Computed values

1. dried amorphous SiO2, with strained, exposed Si and 1.4 free OH per nm², surface O atom (bonded to Si, and to Si of the adsorbate; 0.1 Å below the adsorbate-free surface's top heavy atom) beside the adsorbed product of the step O-H* + SiMe3(NMe2) → O-SiMe3* + HNMe2, coverage 0.69 per nm²: r²SCAN+rVV10 (remark: one small patch, and a learned potential made the glass; the surface is metastable, as it has a lower form; the product may have lower forms) bond length O-Si 1.59 Å, bond length O-Si (to the adsorbate) 1.65 Å